First-principles data

crystal & symmetry & functional & result \\
\hline
MgCu2GeTe4 & I-42m & optPBE-vdW & elastic constant C$_{44}$ 23.92 GPa; Poisson's ratio (Hill) 0.319; longitudinal sound velocity v$_l$ (polycrystalline) 3.608 km s⁻¹; v$_t$ (polycrystal) 1.861 km s⁻¹; elastic Debye temperature θ$_D$ 200.3 K \\
CdB$_2$GeO$_6$ & R$\bar{3}$ & HSE & computed smallest valence-to-conduction band gap at the same k-point 5.813 eV \\
Sc5Ga3N8 & Pmmm & GGA-PBEsol & computed smallest valence-to-conduction band gap at the same k-point 0.602 eV \\
GaAl$_4$P$_5$ & I$\bar{4}$m2 & HLE16 & average ε$_∞$ 6.948; mean long-wavelength refractive index 2.636 \\